[HSE06] ZrSiO4 (space group I41/amd), F on O's site next to a vacancy of Si, charge 0, spin 1/2, about Cs symmetry, nucleus: O with 1 O at 1.31 Å and 2 Zr at 2.17 to 2.84 Å, with the most spin, mean of 2 alike: net p-electron spin within the atom's projector augmented-wave sphere = 0.412 electrons
[HSE06] wurtzite AlN (space group P6₃mc, no. 186), (Zr_{Al} + S_{N}) complex, charge 0, spin 1, about C3v symmetry, nucleus: N with 4 Al at 1.92 to 1.96 Å and 1 Zr at 2.46 Å, 2.46 Å from the atom with the most spin: net p-electron spin within the atom's projector augmented-wave sphere = 0.012 electrons
[HSE06] h-BN (space group P6₃/mmc, no. 194), Si_{B} center, at the measured lattice, charge 0, spin 1/2, about C3v symmetry, nucleus: N with 2 B at 1.43 Å and 1 Si at 1.69 Å, 1.69 Å from the atom with the most spin, mean of 3 alike: net p-electron spin within the atom's projector augmented-wave sphere = 0.040 electrons
[HSE06] argutite (GeO₂), Tc_{Ge} center, charge +1, spin 1, about C2h symmetry, nucleus: O with 3 Ge at 1.88 to 1.91 Å, 3.45 Å from the atom with the most spin, mean of 4 alike (remark: the ground state is unsure): net p-electron spin within the atom's projector augmented-wave sphere = 0.006 electrons
[HSE06] hafnium oxide (HfO₂) (space group Pca2₁, no. 29), (Zr_{Hf} + Y_{Hf}) complex, charge 0, spin 1/2, about C1 symmetry, nucleus: O with 3 Hf at 2.13 to 2.25 Å and 1 O at 2.35 Å, with the most spin (remark: the electron may be partly the host's own): net p-electron spin within the atom's projector augmented-wave sphere = 0.493 electrons
[HSE06] rock-salt MgO, (Na_{Mg} + N_{O}) complex, charge +1, spin 1/2, about Cs symmetry, nucleus: N with 1 O at 1.46 Å, 4 Mg at 1.96 to 2.38 Å and 1 Na at 2.70 Å, part of the defect and with the most spin (remark: this charge is never the stable one): net p-electron spin within the atom's projector augmented-wave sphere = 0.502 electrons
[HSE06] wurtzite GaN, (Fe_{Ga} + As_{N}) complex, charge +2, spin 5/2, about Cs symmetry, nucleus: N with 1 Fe at 1.91 Å and 3 Ga at 1.95 to 1.99 Å, 1.91 Å from the atom with the most spin, mean of 2 alike (remark: a state with opposed spins is lower; not HSE06's ground state): net p-electron spin within the atom's projector augmented-wave sphere = 0.099 electrons
[HSE06] beta-Si₃N₄, Bi_{Si} center, charge 0, spin 1/2, about Cs symmetry, nucleus: N with 2 Si at 1.68 to 1.69 Å and 1 Bi at 2.09 Å, 3.48 Å from the atom with the most spin (remark: this charge is never the stable one): net p-electron spin within the atom's projector augmented-wave sphere = 0.105 electrons